Simulation summary

formula; case; theory; remark; result
amorphous Si3N4, surface groups: 4.3 NH2/nm² + 4.3 NH/nm²; "reaction [C5H9O2]* + Mo(CO)6 → [C5H9O2]Mo(CO)5* + CO at a full inhibitor layer of pivalic acid (bound by tBuCOOH + NH2* → C5H9O2* + NH3; 3.4 per nm²), less one molecule per cell,, slab cell with a surface area of 1.16 nm²"; ωB97M-V//r2SCAN+rVV10; "not checked against measurements; its edge-sharing tetrahedra may be unusually reactive; one patch of a glass that a learned potential made; the slab has a lower form"; "transition-state energy (relative to the separated reactants) 0.64 eV; activation barrier (from the adsorbed state) 1.30 eV; reaction energy (from the separated reactants to the adsorbed products) 0.23 eV; reaction energy (from the separated reactants to the separated products) 0.25 eV"
bare (0001) face of ruthenium; "reaction [C5H14NSi]* + HfCp2Cl2 → Cl* + [C5H14NSi]Hf(C5H5)2Cl* (HfCp2Cl2 = dichlorobis(cyclopentadienyl)hafnium) at a full inhibitor layer of (dimethylamino)trimethylsilane (bound by SiMe3(NMe2) → SiC5H14N* + ½ H2; 1.9 per nm²), slab cell with a surface area of 1.57 nm²"; optB88-vdW//r2SCAN+rVV10; "not checked against measurements; an unconfirmed saddle"; "transition-state energy (relative to the separated reactants) 0.78 eV; activation barrier (from the adsorbed state) 1.49 eV"
bare (110) face of molybdenum; "reaction Hf(NMe2)4 → C8H23HfN4* + H* (by C-H scission; Hf(NMe2)4 = tetrakis(dimethylamido)hafnium) at a full inhibitor layer of bis(dimethylamino)dimethylsilane (bound by SiMe2(NMe2)2 → SiC6H17N2* + ½ H2; 2.0 per nm²), less one molecule per cell,, slab cell with a surface area of 1.54 nm²"; optB88-vdW//r2SCAN+rVV10; "not checked against measurements; an unconfirmed saddle; the inhibitors move aside, over an unknown barrier"; "transition-state energy (relative to the separated reactants) -0.57 eV; activation barrier (from the adsorbed state) 0.72 eV; shift of the transition-state energy by the inhibitor (inhibited less uninhibited surface, each at its best site) 2.20 eV"
amorphous SiO2 with 4.1 OH per nm²; "reaction [C11H19O2]* + Ru(tmm)(CO)3 → [C11H19O2]Ru(tmm)(CO)2* + CO (Ru(tmm)(CO)3 = tricarbonyl(trimethylenemethane)ruthenium) at a full inhibitor layer of 2,2,6,6-tetramethyl-3,5-heptanedione (enol) (bound by Hthd + OH* → C11H19O2* + H2O; 1.4 per nm²), less one molecule per cell,, 1.45 nm² cell"; r2SCAN+rVV10; "not checked against measurements; from a constrained structure, not a true saddle; one patch of a glass that a learned potential made; the slab has a lower form"; "transition-state energy (relative to the separated reactants) 3.40 eV; activation barrier (from the adsorbed state) 4.22 eV"
bare (110) face of tungsten; "reaction [C2H3O2]* + AlMe3 → Me* + [C2H3O2]AlMe2* (AlMe3 = trimethylaluminium) at a full inhibitor layer of acetic acid (bound by AcOH → C2H3O2* + ½ H2; 7.4 per nm²), slab cell with a surface area of 1.48 nm²"; rev-vdW-DF2//r2SCAN+rVV10; "not checked against measurements; the top may be a constrained point on the way into the layer"; transition-state energy (relative to the separated reactants) 1.62 eV
pristine TiN(100); "reaction MoCl5 → MoCl5* (between the inhibitors) at a full inhibitor layer of benzotriazole (bound by benzotriazole → C6H4N3* + ½ H2; 5.0 per nm²), less one molecule per cell,, slab cell with a surface area of 1.78 nm²"; optB88-vdW//r2SCAN+rVV10; "not checked against measurements; the top may be a constrained point on the way into the layer"; transition-state energy (relative to the separated reactants) 0.37 eV
a-TiO2 slab with 4.1 surface OH per nm²; "reaction O-H* + Ru(EtCp)2 → O-Ru(EtCp)* + EtCpH (Ru(EtCp)2 = bis(ethylcyclopentadienyl)ruthenium) at a full inhibitor layer of bis(dimethylamino)dimethylsilane (bound by SiMe2(NMe2)2 + H* → SiC4H12N* + C2H7N; 2.0 per nm²), less one molecule per cell,, slab cell with a surface area of 1.46 nm²"; HSE06-D3(BJ)//r2SCAN+rVV10; "not checked against measurements; from a constrained structure, not a true saddle; one patch of a glass that a learned potential made"; "transition-state energy (relative to the separated reactants) 0.20 eV; activation barrier (from the adsorbed state) 1.36 eV; shift of the transition-state energy by the inhibitor (inhibited less uninhibited surface, each at its best site) -0.14 eV"
a-Al2O3 slab with 7.2 surface OH per nm²; "reaction MoCl5 → MoCl4* + Cl* at a full inhibitor layer of 1,3-diisopropylimidazol-2-ylidene (bound by IiPr → IiPr*; 0.9 per nm²), slab cell with a surface area of 1.11 nm²"; optB88-vdW//r2SCAN+rVV10; "not checked against measurements; from a constrained structure, not a true saddle; one patch of a glass that a learned potential made; the slab has a lower form"; "transition-state energy (relative to the separated reactants) -1.01 eV; activation barrier (from the adsorbed state) 1.20 eV; shift of the transition-state energy by the inhibitor (inhibited less uninhibited surface, each at its best site) 0.57 eV"
bare (111) face of copper; "reaction Ru(tmm)(CO)3 → Ru(CO)3* + tmm* (Ru(tmm)(CO)3 = tricarbonyl(trimethylenemethane)ruthenium) at a full inhibitor layer of hexanethiol (bound by HexSH → C6H13S* + ½ H2; 6.1 per nm²), less one molecule per cell,, slab cell with a surface area of 1.48 nm²"; r2SCAN+rVV10; "not checked against measurements; a surface atom is drawn up, over an unknown barrier; from a constrained structure, not a true saddle"; "transition-state energy (relative to the separated reactants) 3.42 eV; activation barrier (from the adsorbed state) 3.99 eV; shift of the transition-state energy by the inhibitor (inhibited less uninhibited surface, each at its best site) 3.96 eV"
hydroxylated m-ZrO2(-111) slab carrying 4.5 bridging OH per nm²; "reaction O-H* + Ru(EtCp)2 → O-Ru(EtCp)* + EtCpH (Ru(EtCp)2 = bis(ethylcyclopentadienyl)ruthenium) at a full inhibitor layer of butanethiol (bound by BuSH + OH* → C4H9S* + H2O; 3.0 per nm²), slab cell with a surface area of 1.33 nm²"; r2SCAN+rVV10; "not checked against measurements; from a constrained structure, not a true saddle"; "transition-state energy (relative to the separated reactants) 2.78 eV; activation barrier (from the adsorbed state) 3.67 eV; shift of the transition-state energy by the inhibitor (inhibited less uninhibited surface, each at its best site) 1.99 eV"
a-HfO2 slab with 6.7 surface OH per nm²; "reaction [C4H10O3P]H* + Hf(NEtMe)4 → [C4H10O3P]Hf(NEtMe)3* + HNEtMe (Hf(NEtMe)4 = tetrakis(ethylmethylamido)hafnium) at a full inhibitor layer of butylphosphonic acid (bound by BuPO3H2 + OH* → PC4H10O3* + H2O; 3.3 per nm²), slab cell with a surface area of 1.19 nm²"; optB88-vdW//r2SCAN+rVV10; "not checked against measurements; from a constrained structure, not a true saddle; one patch of a glass that a learned potential made"; "transition-state energy (relative to the separated reactants) -0.59 eV; activation barrier (from the adsorbed state) 0.51 eV"